[r2SCAN with half a core hole] a-InGaZnO4, O atom (neighbours Ga at 1.93 Å (which has 6 O), In at 2.16 Å (5 O), In at 2.19 Å (5 O)), pristine structure from quench run 4, 1 eV line broadening, absolute energy scale set by the measured peak of ZnO (remark: such values missed their lab check; a learned potential made the glass): O K-edge XANES onset energy at σ = 0.25 Mb = 531.37 eV, O K-edge XAS intensity-weighted average energy (IWAE, 528–548 eV) = 538.53 eV, O K-edge XAS peak position (1st of 3 peaks) = 532.7 eV, O K-edge absorption peak energy (2nd of 3 peaks) = 534.8 eV, O K-edge XAS peak energy E_peak (3rd of 3) = 539.5 eV